First-principles data

formula, space group, system, theory, remark, As–Zr nearest-neighbour bond length for charge -3 [Å]
orthorhombic ZrO2, #29, interstitial As (As_{i}), DD-RSH-CAM, the guest may have taken a host atom's site; this charge state isn't settled, 2.49